Crystal; Space group; Case; Method; ¹⁷O HFC principal value Aii (lowest in magnitude) [MHz]; ¹⁷O A-tensor eigenvalue of intermediate magnitude [MHz]; ¹⁷O A-tensor eigenvalue of largest magnitude [MHz]; Core spin-polarisation contribution to A_iso(¹⁷O) [MHz]
HfZrO4; Pc; La on Hf's site next to Ta on Hf's site, polar orthorhombic phase, Hf and Zr in alternate (001) planes, charge -1, spin 1/2, about C1 symmetry, nucleus: O with 1 Ta at 1.97 Å, 1 Zr at 2.08 Å and 1 La at 2.40 Å, 1.97 Å from the atom with the most spin; hybrid DFT (HSE06); -6.05; 7.41; 9.89; 1.56
monoclinic ZrO2; P21/c; Ge on Zr's site next to Hf on Zr's site, charge +1, spin 1/2, about C1 symmetry, nucleus: O with 3 Zr at 2.15 to 2.27 Å and 1 Hf at 2.26 Å, 2.52 Å from the atom with the most spin; hybrid DFT (HSE06); -1.44; -1.52; -13.6; 3.08
monoclinic hafnium(IV) oxide; P2₁/c, #14; pair made of tin on the hafnium site and nitrogen at an interstitial site (Sn_Hf–Nᵢ), charge 0, spin 1/2, about C1 symmetry, nucleus: O with 3 Hf at 2.09 to 2.18 Å, 2.59 Å from the atom with the most spin; hybrid DFT (HSE06); -3.75; -3.84; -16.3; 3.10
theta-aluminum(III) oxide; -; pair made of magnesium on the aluminum site and magnesium on the aluminum site (Mg_Al–Mg_Al), charge +1, spin 3/2, on the Al site with 4 O at a mean 1.77 Å and the Al site with 6 O at a mean 1.93 Å, about C1 symmetry, nucleus: O with 2 Al at 1.82 to 1.92 Å and 1 Mg at 1.93 Å, 2.97 Å from the atom with the most spin; hybrid DFT (HSE06); 12.1; 12.4; -88.0; 28.1
monoclinic gallium sesquioxide; -; pair made of lithium on the gallium site and the oxygen vacancy (Li_Ga–V_O), charge +1, spin 1/2, on the Ga site with 4 O at a mean 1.84 Å and the O site with 3 Ga at a mean 1.91 Å, about C1 symmetry, nucleus: O with 1 Li at 1.87 Å and 2 Ga at 1.89 to 2.03 Å, with the most spin; hybrid DFT (HSE06); 68.1; 70.9; -308; 107